DFT results

Within LAK on r2SCAN geometries, GaAlAs2 (P-4m2) with Mg on 12.5% of the Ga sites (1.4×10²¹ cm⁻³) (ordered alloy, periodic array of neutral dopants, at the undoped r2SCAN lattice, no spin-orbit coupling) (remark: not checked against measurements) is found to have a calculated forbidden energy gap of the dopant-free host of 1.808 eV.
Within r2SCAN on r2SCAN+rVV10 geometries, germanium-doped γ-InSe, R3m, with Ge substituting for 6.25% of the In atoms (1.1×10²¹ /cm³) (bulk layered crystal, periodic array of neutral dopants, site beside 3 Se and 1 In (in its layer's upper half, along z), at the undoped r2SCAN+rVV10 lattice, site symmetry 3m, no spin-orbit coupling) (remark: not checked against measurements) is found to have a calculated forbidden energy gap of the dopant-free host of 0.814 eV.
Within LAK on r2SCAN geometries, α-Ga2O3 (R-3c) containing 1.3×10²¹ cm⁻³ substitutional Cl on O sites (2.08% site fraction) (periodic array of neutral dopants, at the undoped r2SCAN lattice, no spin-orbit coupling) (remark: not checked against measurements) is found to have a calculated forbidden energy gap of the dopant-free host of 3.834 eV.
Within LAK on r2SCAN+rVV10 geometries, 2H-phase MoS2 (P63/mmc) with 6.25% substitution of Te for S (dopant density 2.3×10²¹ cm⁻³) (bulk layered crystal, periodic array of neutral dopants, at the undoped r2SCAN+rVV10 lattice, no spin-orbit coupling) (remark: not checked against measurements) is found to have a calculated forbidden energy gap of the dopant-free host of 1.080 eV and a calculated lowest unoccupied minus highest occupied band energy in the doped supercell over the k-point set of 0.923 eV.
SiGe (F-43m) with S on 1.56% of the Si sites (3.7×10²⁰ cm⁻³) (ordered alloy, periodic array of neutral dopants, at the undoped r2SCAN lattice, site symmetry -43m, no spin-orbit coupling) was studied in HSE06 on r2SCAN geometries (remark: not checked against measurements), where its calculated forbidden energy gap of the dopant-free host equals 1.092 eV.
heavily doped AlAs (F-43m) with 1.56% substitution of As by C ([C] = 3.4×10²⁰ cm⁻³) (periodic array of neutral dopants, at the undoped r2SCAN lattice, no spin-orbit coupling) was studied in r²SCAN (remark: not checked against measurements), where its calculated forbidden energy gap of the dopant-free host equals 1.808 eV.
zinc-doped 4H-SiC (P6_3mc) containing 1.3×10²¹ cm⁻³ of substitutional Zn_C (2.78% of that sublattice) (periodic array of neutral dopants, site beside 4 Si (hexagonal), at the undoped r2SCAN lattice, site symmetry 3m, no spin-orbit coupling) was studied in HSE06 on r2SCAN geometries (remark: not checked against measurements), where its calculated forbidden energy gap of the dopant-free host equals 3.137 eV.
Within r²SCAN, the P42/mnm phase of SnO2 containing 1.1×10²¹ tellurium atoms per cm³ in place of 4.17% of its tin atoms (periodic array of neutral dopants, at the undoped r2SCAN lattice, no spin-orbit coupling) (remark: not checked against measurements) is found to have a calculated forbidden energy gap of the dopant-free host of 1.787 eV and a calculated lowest unoccupied minus highest occupied band energy in the doped supercell over the k-point set of 1.100 eV.